First-principles data

Calculations on gaseous ZrCl3(NSi2H6) (name: trichloro(disilylamido)zirconium) with ωB97X-D3(BJ) yield a distance from the Zr centre to the nearest ligand Cl atom of 2.329 angstrom, a longest Zr–Cl distance from the central atom to a ligand of 2.343 angstrom, a Zr–N interatomic distance of 2.001 angstrom, a smallest chlorine–zirconium–chlorine angle of 108 deg, a maximum Cl–Zr–Cl valence angle of 115 deg and a narrowest Cl–Zr–N angle of 101 deg.
Calculations on gaseous Zr(CH2Ph)Cl3⁺ (doublet, rearranged, cation of: (benzyl)trichlorozirconium) with ωB97X-D3(BJ) yield a shortest zirconium–chlorine distance of 2.300 angstrom.